compound, theory, interface energy [J/m²]
Mo on ZnTe(110), DFT-r2SCAN, 1.66
YIn contact to F-terminated diamond (110), DFT-r2SCAN, -6.62
"La5Si3 contact to Si (001), with Al segregated at the interface", DFT-r2SCAN, 0.13
"Er3Si5 contact to Si (001), with Te segregated at the interface", DFT-r2SCAN, 0.80
CaMg2 on AlGaN2(10-10), DFT-r2SCAN, 0.22
Pd2Si contact to 6H-SiC (0001), DFT-r2SCAN, 1.85
Sc3In contact to AlN (10-10), DFT-r2SCAN, 0.41
"NiSi2 contact to Si (111), with Te segregated at the interface", DFT-r2SCAN, 0.72
"CaSi on Si(001), with segregated B", DFT-r2SCAN, 0.70
Ru2B3 contact to Ga2AsSb (001), DFT-r2SCAN, 1.17
LaPt5 contact to CdZnTe2 (110), DFT-r2SCAN, 0.40
Mo2B contact to Ga2AsP (001), DFT-r2SCAN, 1.07